DFT results

crystal  case  functional  remark  NQCC C_Q for Ga-71 [MHz]
amorphous In-Ga-O with In:Ga = 1:2  Ga atom (bonded to 5 O; 3.68 Å from the defect) at interstitial H (charge -1; as a hydroxyl; nearest metals In at 2.6 Å, In at 2.7 Å, Ga at 2.9 Å, Ga at 3.0 Å and Ga at 3.2 Å)  LAK on r²SCAN geometries  such values missed their lab check; a learned potential made the glass; metals trap two of the electrons, and in HSE06 such forms are almost never as stable as charge +1; includes a lasting rearrangement of the glass  15.1